DFT results

compound & space group & case & method & remark & result \\
\hline
Al4N3P & Cm, monoclinic & - & GGA-PBEsol & - & formation energy -1.01 eV atom⁻¹ \\
Zr3SnSe6Te2 & P1 & at 1 GPa & rev-vdW-DF2 & - & density of states within about 0.4 eV of the Fermi energy 0.302 states/eV per atom \\
NaGaS2 & I-42d, tetragonal & lattice parameters set to AgGaS2 values & r2SCAN meta-GGA & - & average electron effective mass 0.34 m0 \\
Fe2Co7Pt3 & Cm, monoclinic & -1% (001) biaxial strain & PET-OMat-S (machine-learned potential) & - & energy relative to the unstrained structure 1.881 meV atom⁻¹; half-trace of the in-plane stress tensor (compression negative) -2.545 GPa \\
Ta2CrAg & P4/mmm, tetragonal & - & GGA-PBEsol & - & bulk modulus B 191 GPa \\
TiSe2 & P63mc & - & HSE06+D3(BJ) & doubtful: it includes the strain energy of another functional's geometry & energy difference ΔE with respect to the octahedral 1T phase 10.85 meV atom⁻¹ \\
Cs2SnCl2At2 & I4/mmm & - & DFT-LDA & - & theoretical direct band gap 1.407 eV \\
Sc2AlInSe6 & Cm, monoclinic & - & MS1 & - & theoretical bandgap 0.92 eV \\
SrMgSi & Pnma, orthorhombic & uniaxial [100] strain of +2%, laterally clamped & HSE06 hybrid DFT & - & theoretical bandgap 0.44 eV \\
CoPt4 & R-3m & spins parallel & GGA-PBEsol & - & magnetic moment 0.53 μB per atom \\
HfTaW2C4 & C2/m, monoclinic & +1.6% (001) biaxial strain, out-of-plane dimension fixed & OFR2 & - & density of states within about 0.2 eV of the Fermi energy 0.233 states/eV per atom; energy relative to the unstrained structure 13.11 meV atom⁻¹; half-trace of the in-plane stress tensor (compression negative) 12.25 GPa \\
TaV7 & I4/mmm, tetragonal & - & r2SCAN meta-GGA & - & lattice parameter a 4.276 Å; unit-cell edge length c 12.16 Å; density 8.028 g/cc; mean nearest-neighbour distance 2.598 Å; minimum first-shell distance around Ta 2.660 Å; d_max from Ta to its first coordination shell 2.660 Å \\